First-principles data

Crystal & Case & Theory & Remark & Distance between the attacked Ge and the leaving Se [Å] & Distance between the attacked Ge and the N of the molecule [Å] & r(N_mol···H_transferred) [Å] & Distance between the leaving Se and the transferred H [Å] \\
\hline
amorphous GeSe2 & reaction Ge-Se + NH3 → Ge-NH2 + H-Se of one molecule with one Ge-Se bond, at one 2.4 Å bond picked for a low product, with the attacked Ge bonded to 4 Se, and the leaving Se to 1 Se and 1 Ge at an angle of 108° to the bond, with the molecule beside it, before it reacts & r²SCAN+rVV10 & a learned potential made the glass & 2.55 & 2.18 & 1.02 & 3.10 \\